Compound  Symmetry  Case  experiment  Theory  Remark  Result
Mg-Sc-Rh compound MgScRh  P-62m, #189  -  -  r²SCAN  -  300 K lattice-scattering resistivity in the basal plane 49.65 uOhm cm; phonon resistivity ρph parallel to c at T = 300 K 47.23 uOhm cm; λep 0.505; electron MFP at 300 K 3.828 nm
Al3As3Si3SeS2  P31m  -  -  SCAN+rVV10  -  calculated band gap Eg 1.27 eV
zinc tantalum niobium nitride Zn4TaNbN6  Cm, #8  -  -  r²SCAN  -  density ρ 6.820 g/cm3; average nearest-neighbour interatomic distance 1.957 Å; unit-cell edge length a 5.738 Å; length of lattice vector b 9.790 Å; cell length c 5.369 Å; angle β between the conventional lattice vectors a and c 90.03 degrees
two-layer pseudowollastonite (CaSiO3)  -  +2% biaxial strain in the (001) plane  -  r²SCAN  -  strain energy per atom 3.772 meV per atom; average in-plane stress (σxx + σyy)/2 (tensile > 0) 2.232 GPa
barium magnesium oxide BaMg2O3  Immm, #71  -2.25% biaxial strain in the (010) plane  -  HSEsol  -  calculated smallest valence-to-conduction band gap at the same k-point 4.950 eV
Zr3Te2S2Se2  Cm, #8  -  -  vdW-DF-cx  -  calculated band gap Eg 0.00 eV
cadmium mercury zinc selenide CdHg3ZnSe5  R3m, #160  -  -  optB88-vdW  -  calculated band gap Eg 0.00 eV
copper indium antimonide Cu2In2Sb  P-3m1, #164  -  -  PBEsol  -  bulk modulus K 72 GPa
Al4PAs3  P-4m2, #115  -  -  GFN1-xTB (tight binding)  -  bulk modulus K 69 GPa
V-Mo compound V2Mo3  R-3m, #166  -  -  PBEsol+DMFT  -  max. long-lived d moment (PM state) 0.077 Bohr magnetons; largest instantaneous d-shell magnetic moment 1.837 Bohr magnetons; quasi-particle mass in units of the bare band mass 1.175
RbCsPdC2  P3m1  -  -  PBEsol  -  Hill-averaged shear modulus GH 13.49 GPa; Young's modulus E in the Hill approximation 35.74 GPa; elastic constant C11 33.86 GPa; elastic constant C12 18.08 GPa; elastic constant C13 11.26 GPa
ZnSrB2O5  C2, #5  -  -  r²SCAN  -  unit-cell edge length a 6.213 Å; length of lattice vector b 9.063 Å; cell length c 3.816 Å; density ρ 3.975 g/cm3; average nearest-neighbour interatomic distance 1.563 Å; angle β between the conventional lattice vectors a and c 98.06 degrees
mercury gallium bromide HgGaBr4  P-1, #2  -  -  GW (G0W0@r2SCAN)  -  calculated smallest valence-to-conduction band gap at the same k-point 4.490 eV
NaKCs2OI2  Immm, #71  -2.4% biaxial strain in the (001) plane  -  PBEsol  -  cell volume per atom 35.2 A^3/atom
In2MgSiN4  I-42m, #121  -  -  HSE06  -  calculated smallest valence-to-conduction band gap at the same k-point 2.596 eV
TiNbSe4  P2/m  +2% biaxial strain in the (001) plane, other dimensions held  -  rVV10  -  N(E) within ~0.2 eV of EF 0.594 states/eV per atom; strain energy per atom 7.696 meV per atom; average in-plane stress (σxx + σyy)/2 (tensile > 0) 2.559 GPa
indium gallium aluminum nitride InGaAl4N6  P3m1, #156  -  -  HLE17  -  me* 0.35 mₑ
open-framework Si (Si24)  -  -  Si (Fd-3m): shear modulus 64.1 GPa, Young's modulus 163 GPa (single crystal, listed for {111} crack plane), Poisson's ratio 0.23 (polycrystal), longitudinal speed of sound 8430 m/s; Si (diamond, Fd-3m): Knoop hardness 1150 kgf/mm², or 11.28 GPa (300 K)  r²SCAN  -  Hill-averaged shear modulus GH 52.77 GPa; Young's modulus E in the Hill approximation 131.1 GPa; isotropic Poisson ratio (VRH) 0.242; Vickers hardness HV from an empirical formula 7.969 GPa; speed of sound (longitudinal, polycrystalline) 8.489 km/s
Cd2STe  Pmn21, #31  -  -  PBEsol  -  cell volume per atom 29.0 A^3/atom
SnHfSi2O7  C2  -  -  PBEsol  -  Hill-averaged shear modulus GH 62.45 GPa; Young's modulus E in the Hill approximation 160.1 GPa; maximum zone-centre vibrational frequency of the computational cell 991.2 cm^-1; isotropic Poisson ratio (VRH) 0.282; speed of sound (longitudinal, polycrystalline) 6.092 km/s; speed of sound (shear waves, polycrystal) 3.356 km/s
Y2GeC  R-3m, #166  -  -  optB86b-vdW  -  N(E) within ~0.2 eV of EF 0.327 states/eV per atom; average band velocity magnitude at EF 5.425 10⁵ m/s
CaAsPN4  Cc, #9  -  -  PBEsol  -  cell volume per atom 12.6 A^3/atom
TlAgCs2Cl2F4  I4/mmm, #139  -  -  PBEsol  doubtful: the cell and its end members may not have kept one structure  ΔE_mix vs. Fm-3m Cs2AgTlF6 and Fm-3m Cs2AgTlCl6 38.89 meV per atom
Hf5TiS6  P-62m  +1% biaxial strain in the (0001) plane  -  PBEsol  -  frequency of the lowest Γ-point optical mode (negative values denote imaginary frequencies) 126.9 cm^-1